Computed values

When O-deficient site (V_O) with 2 H added, close to the monoclinic HfO2(001)/a-SiO2 interface (interface 1, 5.9 Å deep in the monoclinic HfO2) is calculated with r2SCAN (remark: one site in one model; its depth differs with its charge; this method missed its lab check), the r(O-H) at charge +2 is 0.968 angstrom, the harmonic O–H stretching wavenumber in charge state +2 is 3717 1/cm, the anharmonically corrected O-H stretching frequency, q = +2 is 3546 1/cm, the harmonic O-D stretching-mode wavenumber in the +2 charge state is 2706 1/cm and the anharmonic O–D stretching-mode wavenumber (q = +2) is 2614 1/cm.